First-principles data

Calculations on the reaction RuCp2* → Ru(cyclo[CCHCHCHCH])(Cp)* + H* on Ru(0001) precovered with 7.5 H per nm² (supercell area of 1.59 nm²) with harmonic transition-state theory on RPBE//rev-vdW-DF2 (remark: any barrier to entering the layer is left out; may be too fast, as any rise to the separated fragments isn't counted) yield a log10 of the reactive sticking probability at 300 °C, assuming no blocking by the layer of -9.7.
With harmonic transition-state theory on optB88-vdW//rev-vdW-DF2, we obtain for the reaction RhCl(PF3)2* → Rh(PF3)2* + Cl* on Rh(111) precovered with 6.4 Cl per nm² (1.57 nm² cell) (remark: the same calculation in rev-vdW-DF2 missed its lab check on clean surfaces' barriers; any barrier to entering the layer is left out; may be too fast, as any rise to the separated fragments isn't counted) a log10 of the reactive sticking probability at 300 °C, assuming no blocking by the layer of 0.0.
With harmonic transition-state theory on r2SCAN+rVV10//rev-vdW-DF2, we obtain for the reaction Mo(C6H6)2* → Mo(cyclo[CCHCHCHCHCH])(C6H6)* + H* on Mo(110) precovered with 4.6 H per nm² (supercell area of 1.75 nm²) (remark: the same calculation in rev-vdW-DF2 missed its lab check on clean surfaces' barriers; any barrier to entering the layer is left out; may be too fast, as any rise to the separated fragments isn't counted) a log10 of the reactive sticking probability at 300 °C, assuming no blocking by the layer of 0.0.